Calculated properties

1. GaSe-like AlTe monolayer supported on a polar α-In2Se3-like In2S3 monolayer, (1×1)/(1×1) supercell, polar-layer lattice strained to fit, out-of-plane dipole of the polar layer away from the GaSe-type AlTe on its sixfold side: r2SCAN+rVV10 (remark: not checked against measurements; rough, as the gap is nearly or fully closed) valence band edge of GaSe-type AlTe relative to the vacuum below the polar layer -4.590 eV, conduction band edge of GaSe-type AlTe relative to the vacuum below the polar layer -2.606 eV